Simulation summary

[DFT-PBEsol] α-cristobalite SiO2(101) with 4.9 single silanols per nm², band of the bend of OH bonded to Si (mixed with the Si-O stretch of OH bonded to Si; motion of the slab's own bonds; the lower in wavenumber of 2 such; one mode per cell) at the reacting site before the step Hf-O-H* + ZnEt2 → Hf-O-ZnEt* + C2H6 (earlier: HfCl4 binds at O-H and loses Cl as HCl, then H2O replaces the grafted group's Cl with OH, releasing HCl (three times)), 1.6 nm² cell (remark: not checked against measurements; rough, from few k-points): infrared intensity (per cell, summed over both in-plane directions) = 87 km/mol